Q: What does r2SCAN+SOC give for a neutral Pd vacancy (site 1 of 3) in Zr3Pd5 (P4/mmm) (32-atom cell, Zr-rich) (remark: doubtful: it includes the strain energy of another functional's geometry)?
A: The energy of formation is 1.2 eV.

Task: estimate the HSE06 hybrid DFT result for a neutral Hf-on-V antisite in a sheet of HfTiV2Se8 (36-atom cell, from the pure elements) (remark: doubtful: it includes the strain energy of another functional's geometry).
Answer: energy of formation -1.4 eV

Task: estimate the r2SCAN meta-GGA result for a neutral scandium-on-hafnium antisite defect (ScHf) (site 2 of 3) in ScHf₅N₆ (scandium hafnium nitride) (#12) (36-atom cell, from the pure elements) (remark: doubtful).
Answer: energy of formation -1.0 eV

Q: What does GGA-PBEsol give for a neutral palladium-on-magnesium antisite defect (PdMg) in MgTi₂Pd₉ intermetallic (#123) (48-atom cell, from the pure elements) (remark: doubtful)?
A: The energy of formation is 2.0 eV.